DFT results

AuCu3-type LaSn3(111), 11.1 Å film / DFT (PBE) / average nearest-neighbour interatomic distance: 3.270 Å / vertical distance between the film's topmost and bottommost nuclei: 8.337 Å / minimum atomic pair distance r_min: 3.259 Å
In(110) (No. 225), 9.8 Å film / DFT-LDA / average nearest-neighbour interatomic distance: 3.137 Å / vertical distance between the film's topmost and bottommost nuclei: 7.721 Å / minimum atomic pair distance r_min: 3.133 Å
rhombohedral BiI3, ultrathin sheet, 2 layers / r2SCAN+D3(BJ) / average nearest-neighbour interatomic distance: 3.089 Å / thickness between the outermost atoms: 10.65 Å / average spacing between neighboring layers: 7.031 Å
tapiolite FeO6Ta2(100), 7.2 Å film / DFT (PBEsol) / average nearest-neighbour interatomic distance: 1.911 Å / vertical distance between the film's topmost and bottommost nuclei: 6.892 Å / minimum atomic pair distance r_min: 1.851 Å
Hf2S3Se3Sn, ultrathin sheet / DFT (PBEsol) / average nearest-neighbour interatomic distance: 2.578 Å / thickness between the outermost atoms: 3.275 Å / cell parameter a: 3.675 Å / mean bond length at the Sn site for 6-fold coordination: 2.601 Å / mean bond length at the Hf site for 6-fold coordination: 2.622 Å
P2Te3 (Pnma), (010) surface, 5.8 Å film / DFT (PBE) / average nearest-neighbour interatomic distance: 2.536 Å / vertical distance between the film's topmost and bottommost nuclei: 5.465 Å / minimum atomic pair distance r_min: 2.494 Å
Al2AsP(11-20) (No. 160), 11.9 Å film / DFT (PBE) / average nearest-neighbour interatomic distance: 2.389 Å / vertical distance between the film's topmost and bottommost nuclei: 10.61 Å / minimum atomic pair distance r_min: 2.336 Å
MnNbAs2 (P-3m1), (10-10) surface, 9.3 Å film / DFT (PBE) / average nearest-neighbour interatomic distance: 2.505 Å / vertical distance between the film's topmost and bottommost nuclei: 8.441 Å / minimum atomic pair distance r_min: 2.447 Å
cubic AsB(110), 10.1 Å film / DFT (PBEsol) / average nearest-neighbour interatomic distance: 2.037 Å / vertical distance between the film's topmost and bottommost nuclei: 8.789 Å / minimum atomic pair distance r_min: 1.999 Å
AlAsInP(11-20) (No. 156), 6.1 Å film / DFT (PBEsol) / average nearest-neighbour interatomic distance: 2.428 Å / vertical distance between the film's topmost and bottommost nuclei: 4.779 Å / minimum atomic pair distance r_min: 2.330 Å
GeN4Si2(010) (No. 11), 7.4 Å film / DFT (PBEsol) / average nearest-neighbour interatomic distance: 1.708 Å / vertical distance between the film's topmost and bottommost nuclei: 6.520 Å / minimum atomic pair distance r_min: 1.610 Å
C2SiV(11-20) (No. 160), 4.6 Å film / DFT (PBEsol) / average nearest-neighbour interatomic distance: 1.837 Å / vertical distance between the film's topmost and bottommost nuclei: 3.173 Å / minimum atomic pair distance r_min: 1.801 Å
VTaC2 (R-3m), (10-10) surface, 3.5 Å film / DFT (PBEsol) / average nearest-neighbour interatomic distance: 2.033 Å / vertical distance between the film's topmost and bottommost nuclei: 2.201 Å / minimum atomic pair distance r_min: 1.986 Å
AsMnW(100) (No. 129), 9.4 Å film / DFT (PBE) (remark: doubtful) / average nearest-neighbour interatomic distance: 2.459 Å / vertical distance between the film's topmost and bottommost nuclei: 7.907 Å / minimum atomic pair distance r_min: 2.384 Å
IrO4Ti(010) (No. 65), 12.9 Å film / DFT (PBEsol) / average nearest-neighbour interatomic distance: 1.936 Å / vertical distance between the film's topmost and bottommost nuclei: 12.21 Å / minimum atomic pair distance r_min: 1.814 Å
GeNi2Si, thin (010)-oriented layer, about 12 Å thick (on the ordered crystal's own axes), with Ti for the outermost Ge / DFT (PBE) / average nearest-neighbour interatomic distance: 2.339 Å / thickness between the outermost atoms: 10.14 Å / substituent–host nearest-neighbor distance in the film: 2.435 Å
Si2TiZr(010) (No. 11), 3.7 Å film / DFT (PBEsol) / average nearest-neighbour interatomic distance: 2.521 Å / vertical distance between the film's topmost and bottommost nuclei: 2.086 Å / minimum atomic pair distance r_min: 2.382 Å
SnSSe (Cm), sheet, 1 layer / r2SCAN+D3(BJ) / average nearest-neighbour interatomic distance: 2.615 Å / thickness between the outermost atoms: 3.269 Å / cell parameter a: 3.741 Å / unit cell dimension b: 19.39 Å
B2 CoAl (Pm-3m), (110) surface, 8.1 Å film / DFT (PBE) / average nearest-neighbour interatomic distance: 2.437 Å / vertical distance between the film's topmost and bottommost nuclei: 6.233 Å / minimum atomic pair distance r_min: 2.408 Å
CrB-type CaSi(001), 3.9 Å film / DFT (PBEsol) / average nearest-neighbour interatomic distance: 2.657 Å / vertical distance between the film's topmost and bottommost nuclei: 2.095 Å / minimum atomic pair distance r_min: 2.315 Å
AlBNP(010) (No. 8), 7.7 Å film / DFT (PBEsol) / average nearest-neighbour interatomic distance: 1.737 Å / vertical distance between the film's topmost and bottommost nuclei: 7.283 Å / minimum atomic pair distance r_min: 1.421 Å
β-AgLi(110) (No. 221), 9.0 Å film / DFT (PBE) / average nearest-neighbour interatomic distance: 2.723 Å / vertical distance between the film's topmost and bottommost nuclei: 7.113 Å / minimum atomic pair distance r_min: 2.680 Å
BiIn2(11-20) (No. 187), 10.9 Å film / DFT (PBEsol) / average nearest-neighbour interatomic distance: 3.161 Å / vertical distance between the film's topmost and bottommost nuclei: 8.355 Å / minimum atomic pair distance r_min: 3.085 Å
AsGa2Sb(11-20) (No. 156), 4.2 Å film / DFT (PBE) / average nearest-neighbour interatomic distance: 2.483 Å / vertical distance between the film's topmost and bottommost nuclei: 2.904 Å / minimum atomic pair distance r_min: 2.431 Å
HgMgS2(110) (No. 123), 8.1 Å film / DFT (PBE) / average nearest-neighbour interatomic distance: 2.644 Å / vertical distance between the film's topmost and bottommost nuclei: 5.718 Å / minimum atomic pair distance r_min: 2.506 Å
C3Nb2Ta2(11-20) (No. 160), 6.2 Å film / DFT (PBEsol) / average nearest-neighbour interatomic distance: 2.076 Å / vertical distance between the film's topmost and bottommost nuclei: 4.633 Å / minimum atomic pair distance r_min: 2.022 Å
InSb(110), 6.9 Å film / DFT (PBEsol) / average nearest-neighbour interatomic distance: 2.824 Å / vertical distance between the film's topmost and bottommost nuclei: 5.164 Å / minimum atomic pair distance r_min: 2.814 Å
FeB-type SiTi(010), 5.5 Å film / DFT (PBE) / average nearest-neighbour interatomic distance: 2.450 Å / vertical distance between the film's topmost and bottommost nuclei: 3.896 Å / minimum atomic pair distance r_min: 2.376 Å
LuN3Sc2(10-10) (No. 164), 11.2 Å film / DFT (PBEsol) / average nearest-neighbour interatomic distance: 2.123 Å / vertical distance between the film's topmost and bottommost nuclei: 9.682 Å / minimum atomic pair distance r_min: 1.972 Å
MoSi4W(100) (No. 65), 4.5 Å film / DFT-LDA / average nearest-neighbour interatomic distance: 2.505 Å / vertical distance between the film's topmost and bottommost nuclei: 2.418 Å / minimum atomic pair distance r_min: 2.504 Å
HfO6Sr2Ti(100) (No. 87), 5.7 Å film / DFT (PBE) / average nearest-neighbour interatomic distance: 2.027 Å / vertical distance between the film's topmost and bottommost nuclei: 4.782 Å / minimum atomic pair distance r_min: 1.772 Å
HfTa2Si6, (001) film, about 13 Å thick ({0001} on the underlying hexagonal axes), with Pt for the outermost Si / DFT (PBEsol) / average nearest-neighbour interatomic distance: 2.601 Å / thickness between the outermost atoms: 11.29 Å / substituent–host nearest-neighbor distance in the film: 2.651 Å